GGA-PBE gives Fe5Li2F12 (space group C2/m) a largest atomic magnetic moment of 3.42 μB, a saturation magnetisation μ_0M_s of 0.62 T and an E(lowest non-FM order) − E(FM) of -29 meV per magnetic atom.
r²SCAN predicts that CrCoLa2O6 (space group Fm-3m) has a largest atomic magnetic moment of 2.30 μB, a saturation magnetisation μ_0M_s of 0.00 T and an E(lowest non-FM order) − E(FM) of -5 meV per magnetic atom.